Simulation summary

## NbN(100), initially unterminated, after 5.2 N/nm² were exchanged for 3 Cl each, 0.78 nm² surface cell
r²SCAN+rVV10 results
remark: a rebuilt layer, which a real surface needn't reach; from a provisional projection; the slab may be too thin
mean Cl-Nb ICOHP for added chlorine bonded to 2 Nb: -3.33 eV
average covalent bond order ICOBI between Cl and Nb for newly added Cl bonded to 2 Nb: 0.50